Calculated properties

When a 2D slab of HfSn2S5Se is calculated with DFT-PBEsol, the calculated widest DOS gap near the Fermi level E_F is 0.543 eV and the calculated electronic gap between occupied and empty levels is 0.543 eV.